DFT results

Ni(NO3)2 (space group No. 148) | r2SCAN+U+rVV10 | layer exfoliation energy: 21.8 meV/Å^2 | exfoliation energy without dispersion correction: 3.8 meV/Å^2
Te4S2O13 (space group No. 6) | r2SCAN+D4 | layer exfoliation energy: 30.8 meV/Å^2 | exfoliation energy without dispersion correction: 18.1 meV/Å^2
hafnium chloride (HfCl2) (space group No. 160) | r2SCAN+rVV10 | layer exfoliation energy: 17.3 meV/Å^2
hafnium telluride (HfTe3) (space group No. 11) | r2SCAN+D4 | layer exfoliation energy: 18.7 meV/Å^2